Calculated properties

[DFT (r2SCAN)] AlO4Rb5 [Pnma]: magnetization M = 0.0 Bohr magnetons per atom
[DFT (r2SCAN)] Be8Si3 [Ibam]: magnetization M = 0.0 Bohr magnetons per atom
[r²SCAN+U] LiFe2F7 [P21/c]: magnetization M = 0.0 Bohr magnetons per atom
[r²SCAN+rVV10] tin monoarsenide [C2/m]: magnetization M = 0.0 Bohr magnetons per atom
[HSE06+D3] gallium monoselenide [P-3m1]: magnetization M = 0.0 Bohr magnetons per atom
[DFT (r2SCAN)] Al2AuKSeTe3 [I4_1/acd]: magnetization M = 0.0 Bohr magnetons per atom
[DFT (r2SCAN)] O4Tm2 [C2/m] (remark: 4f moments left out): magnetization M = 0.0 Bohr magnetons per atom
[hybrid DFT (HSE06)] CdCu4S8Sn2Zn [P-42m]: magnetization M = 0.0 Bohr magnetons per atom
[r²SCAN+rVV10] BaErO6SbSr [Cm] (remark: 4f moments left out): magnetization M = 0.0 Bohr magnetons per atom
[DFT (r2SCAN)] CsIn(TeO3)BrCl [P21/c]: magnetization M = 0.0 Bohr magnetons per atom
[r²SCAN+rVV10] magnesium tin nitride [P-4m2]: magnetization M = 0.0 Bohr magnetons per atom
[r²SCAN+rVV10] Sr2PbSbO6 [P21/c]: magnetization M = 0.0 Bohr magnetons per atom